Within r²SCAN-D4//ωB97X-D3(BJ), the reactant complex of the gas-phase ligand exchange Nb(N(CH3)2)5 + AlH(CH3)2 → NbH(N(CH3)2)4 + Al(N(CH3)2)(CH3)2 (singlet) (remark: not checked against measurements) is found to have a H_rel (298 K, separated reactants as zero) of -81.8 kJ mol⁻¹.

Within LAK on r²SCAN geometries, a Ga atom (bonded to 5 O; 3.79 Å from the defect) at an O vacancy (charge +2; the missing O was bonded to 2 In and 1 Ga; nearest metals Ga at 2.1 Å, In at 2.4 Å, In at 2.4 Å, In at 3.5 Å and Ga at 3.7 Å) in amorphous oxide with a metal composition of In:Ga:Zn = 3:2:1 (remark: such values missed their lab check; a learned potential made the glass) is found to have a C_Q (e²qQ/h) of ⁷¹Ga of 24.7 MHz.

H₂* dissociation to 2 H* on Ru(0001) + 1.9 Me-amd/nm² (1.59 nm² cell, Me-amd: N,N'-dimethylacetamidinate) was studied in harmonic transition-state theory on RPBE//rev-vdW-DF2, where its 200 °C forward rate constant, log10(k/s⁻¹) equals 13.0, its 300 °C forward rate constant, log10(k/s⁻¹) equals 13.1, its 400 °C forward rate constant, log10(k/s⁻¹) equals 13.1, its log10 of the reverse rate constant in s⁻¹ at 300 °C, per site at unit coverages equals 4.6 and its log10 of the reactive sticking probability at 300 °C, assuming no blocking by the layer equals -0.3.

Within ωB97M-V/SMD//B3LYP-D4, the fourth first-order saddle point for hydrolytic rupture of the Si-O bond of the Si(OSiH₃)F₂-OSiH₃ cluster (a model of SiO₂) in aqueous solution (2 further explicit waters, in pure water, associative path; at this point: Si-O breaks) is found to have a Wiberg bond index of the Si–O bond to the leaving group of 0.21, a central Si atomic charge (IAO) of 2.01 e and an IAO atomic charge on the departing O atom of -0.87 e.

Within r2SCAN, Ni(Y) in YAG (Al₅Y₃O₁₂) is found to have a shortest Ni–O bond length, q = -1 of 2.04 Å, an off-center distance of the Ni dopant, charge state -1 of 0.56 Å, a shortest Ni–O bond length, q = -2 of 2.00 Å and an off-center distance of the Ni dopant, charge state -2 of 0.93 Å.

Within optB88-vdW//rev-vdW-DF2, the reaction Al(CH3)2Cl* → Al(CH3)2* + Cl* on Al-terminated γ-TiAl(110) precovered with 8.8 CH3 per nm² (1.37 nm² cell) (remark: the same calculation in rev-vdW-DF2 missed its lab check on clean surfaces' barriers; the surface itself rearranges; the layer rearranges into a lower form than its reference; an adsorbed state may be short-lived; the layer has a lower arrangement that the search missed; the barrier may be too high, as the path starts above the reactants' lowest state; the saddle has no imaginary mode on a rigid slab; counts from the reactant's rearranged layer; the top may be too high, as its layer is in a higher form than the reactant's; the search may have missed a lower arrangement of the layer; may include a further rebuilding of the surface; the layer is metastable) is found to have a transition-state energy relative to the adsorbed reactant of 1.48 eV.

Within transition-state theory on HSE06-D3(BJ)//r²SCAN+rVV10, the reaction Ga(CH3)3(g) + H* → Ga(CH3)2* + CH4(g) (exchange with a surface group; the two bonds swap partners) at a surface Sn atom next to Ge on Ge(001)-(2×1):H (2.56 nm² cell) (remark: not checked against measurements) is found to have a log10 of the rate in s⁻¹ per unoccupied site for gas-phase reactant at 1 Torr crossing the barrier at 300 °C of -1.9, a log10 of the rate in s⁻¹ per unoccupied site for gas-phase reactant at 1 Torr crossing the barrier at 400 °C of -1.5, a log10 of the rate in s⁻¹ per unoccupied site for gas-phase reactant at 1 Torr crossing the barrier at 500 °C of -1.3, a log10 k_ads→TS (k in s⁻¹) at 300 °C of 5.2, a log10 k_ads→TS (k in s⁻¹) at 400 °C of 6.3 and a log10 k_ads→TS (k in s⁻¹) at 500 °C of 7.1.

the transition state of the gas-phase oxidative addition Rh(C2H4)(acac) + CH3OH → RhH(C2H4)(CH3O)(acac) (singlet path; acac: acetylacetonate) was studied in ωB97X-D3(BJ), where its bond-breaking O···H distance equals 1.53 Å, its MBO(O–H) for the breaking bond equals 0.26, its interatomic distance R(Rh-O) of the incipient bond equals 2.02 Å, its Mayer bond index for the forming Rh-O bond equals 0.57, its interatomic distance R(Rh-H) of the incipient bond equals 1.52 Å and its Mayer bond index for the forming Rh-H bond equals 0.73.

Within TASK, Zn on Hf's site near the interface of amorphous HfO2 on amorphous In3GaZn2O8 (2.0 Å into the amorphous HfO2 from interface 1, at a site bonded to 8 O) (remark: one site in one model; includes a wider rearrangement of the stack; involves a charge at which the stack's own anions bond to each other; not converged with the cell's size; the same calculation in HSE06 missed its lab check) is found to have an effective U for charge state +1 of -0.45 eV, an effective U for charge state 0 of 0.61 eV and an effective U for charge state -1 of -0.19 eV.

a ZrN/Hf₀.₅Zr₀.₅O₂/ZrN capacitor (polar Pca2_1 (001) film, (110) electrodes, short-circuited) (8 cation planes thick, ordered alloy, rock-salt ZrN strained to fit the film, abrupt single-domain model, polarization counted from cubic fluorite) was studied in TASK on r²SCAN+rVV10 geometries (remark: not checked against measurements; the electrode is strained by up to 6.4%; an electrode reconstructed), where its out-of-plane electric field Ez inside the film (negative if antiparallel to P) equals -1.6 MV/cm.

Ag(Ga) in GaAs (charge -1, spin 1/2, about C1 symmetry, nucleus: As with 4 Ga at 2.46 to 2.47 Å, 3.96 Å from the atom with the most spin) was studied in r²SCAN on HSE06 geometries (remark: sensitive to the k-mesh), where its spin density integrated over the atom's Voronoi cell equals 0.041 electrons.

w-GaN:In with In at 16.7% of cation sites ((0001) film at 0% biaxial strain, one quasi-random Ga40In8N48 cell, uniform polarization reversal through the layered hexagonal structure) was studied in HSE06 on r²SCAN+rVV10 geometries (remark: not checked against measurements), where its switching barrier Eb equals 551.4 meV per formula unit.

Within r²SCAN+rVV10, the reaction Si-O + H2S → Si-SH + H-O of one molecule with one Si-O bond in amorphous SiO2 with one OH group to six Si (modelled as Si36O75H6) (at one 1.63 Å bond picked for a low transition state, with the attacked Si bonded to 4 O, and the leaving O to 2 Si at an angle of 136° to the bond, with the molecule beside it, before it reacts) (remark: the glass is a bond-switching model) is found to have an atoms-in-molecules (AIM) charge on the Si undergoing attack of 3.26 e, a Bader charge on the leaving O atom of -1.63 e, a net Bader charge on the reacting molecule's S of 0.07 e and a net Bader charge on the transferring H of -0.01 e.

Within LAK on r²SCAN+rVV10 geometries, Se-site-doped 2H-MoSe₂ (P63/mmc) with an atomic ratio P/(Se + P) of 1% (3.2×10²⁰ cm⁻³) (bulk layered crystal, periodic array of neutral dopants, at the undoped r2SCAN+rVV10 lattice, no spin-orbit coupling) (remark: not checked against measurements; the mass is rough, as the band is strongly mixed) is found to have a folding-corrected band slope dE/dk at the Fermi surface relative to the undoped band's of 0.91.

Within r²SCAN+rVV10, the band of the Ru-O stretch of OH bonded to Hf and Ru (mixed with the bend of OH bonded to Hf and Ru; one mode per cell) at the reacting site after the step O-H* + Ru(EtCp)(dmpd) → O-Ru(EtCp)* + Hdmpd (dmpd = 2,4-dimethylpentadienyl) on hydroxylated monoclinic HfO2(-111), with 2.3 terminal OH and 2.3 bridging OH per nm² (1.3 nm² cell) (remark: the product may have lower forms) is found to have a ⟨d⟩ of the stretching bonds of 2.092 Å and an interatomic force constant along the bond axis, from the Cartesian Hessian of 8.4 eV/Å².

gaseous TiCl2(OEt) (name: dichloro(ethoxo)titanium) was studied in binary-encounter-Bethe (BEB) theory on G0W0 levels//ωB97X-D3(BJ) (remark: not checked against measurements), where its kiz (Maxwellian, Te = 2 eV) equals 3.4e-16 m³/s, its kiz (Maxwellian, Te = 3 eV) equals 3.2e-15 m³/s, its kiz (Maxwellian, Te = 5 eV) equals 2.2e-14 m³/s and its kiz (Maxwellian, Te = 10 eV) equals 1.2e-13 m³/s.

A neutral S atom on N's site in unpassivated clean GaN(112̄0) surface (1.14 nm² cell) was studied in r²SCAN+rVV10, where its Bader charge of S in the top atomic layer equals -0.95 e, its S Bader charge, second atomic layer equals -1.04 e, its Bader charge of S in the second subsurface layer equals -1.07 e, its Bader charge of S in layer 4 equals -1.06 e and its Bader atomic charge of S in the fifth atomic layer from the surface equals -1.06 e.

substitutional Co on Ni sites at the Σ3 (111)[11̄0] STGB in CsCl-structured NiAl (1.76 solute atoms per nm²) was studied in r2SCAN, where its d_min(Co-Al) equals 2.48 Å, its d_min(Co-Ni) equals 2.75 Å, its Bader charge of the Co solute equals -1.68 e and its change in grain boundary normal expansion with respect to the clean boundary equals 0.00 Å.

Within HISS, Cu(Si) in zinc-blende Si₀.₅Ge₀.₅ (an ordered alloy, net spin 1 μB at charge 0 and 0 μB at charge -1) (remark: the spin is unsure; a lower electronic state was found; such values missed their lab check) is found to have a vertical optical emission energy, conduction band to defect, charge 0 before capture of 0.70 eV, a vertical electron photoionization energy of the defect in charge state -1 of 1.07 eV, an Eem for hole capture at q = -1 (vertical, if radiative) of 0.29 eV and a vertical photoionisation energy for hole release from charge state 0 of 0.65 eV.

Hf₀.₅Zr₀.₅O₂ in the tetragonal P42/nmc phase with 6.25% strontium and 12.5% niobium substitution on the cation sublattice (stress-free, one quasi-random Hf13Zr13Nb4Sr2O64 cell) was studied in r²SCAN+rVV10 (remark: this method missed its lab check; the tetragonal cell is distorted, and is tetragonal only on average), where its energy relative to the polar o-phase (Pca2_1) equals 11.3 meV per formula unit.

Ti-site co-substituted BaTiO₃ perovskite (1 Ga + 1 Ta, 8-f.u. cell) (lowest arrangement found, stress-free, space group Cm) was studied in r²SCAN+rVV10 (remark: not checked against measurements), where its ECN of Ti equals 5.3, its maximum titanium offset with respect to its site in the ideal structure equals 0.18 Å, its mean bond distance around Ta equals 1.992 Å, its shortest Ta bond length equals 1.971 Å, its ECN of Ta equals 6 and its maximum tantalum offset with respect to its site in the ideal structure equals 0.04 Å.

Within r²SCAN on r²SCAN+rVV10 geometries, a surface Ni atom (bonded to H and 9 Ni, and to S of the adsorbate; 0.1 Å above the adsorbate-free surface's top heavy atom) beside reacted EtSH (split into C2H5S (on Ni) and H (on Ni)) on pristine nickel (111) substrate (coverage 1.20 per nm²) (remark: other products may be lower) is found to have a ground-state Bader charge of Ni of 0.13 e, a Bader atomic charge q(Ni) in the core-hole final state, hole charge counted of 0.29 e, a m_spin at the Ni site (ground state) of 0.45 μ_B and a local spin moment of Ni in the presence of the core hole of -0.01 μ_B.

A Zn atom (bonded to 4 O; 3.81 Å from the defect) at interstitial H (charge -1; as H on metal; nearest metals Zn at 1.7 Å, Zn at 1.7 Å, Ga at 2.9 Å, Zn at 3.1 Å and Ga at 3.4 Å) in amorphous oxide with a metal composition of In:Ga:Zn = 1:3:6 was studied in r2SCAN (remark: such values missed their lab check; a learned potential made the glass; usually not the lowest form at this charge), where its nuclear quadrupole coupling constant C_Q of ⁶⁷Zn equals -18.6 MHz and its quadrupolar asymmetry parameter ηQ equals 0.73.

An O atom (bonded to 1 In and 2 Ga; 3.98 Å from the defect) at an O vacancy holding one H (charge +1; as H on metal; the missing O was bonded to 1 In, 1 Ga and 1 Zn; nearest metals Ga at 1.9 Å, In at 2.1 Å, Zn at 2.2 Å, Ga at 3.5 Å and Zn at 3.6 Å) in amorphous oxide with a metal composition of In:Ga:Zn = 1:4:1 was studied in LAK on r²SCAN geometries (remark: such values missed their lab check; a learned potential made the glass), where its C_Q(¹⁷O) equals 4.12 MHz.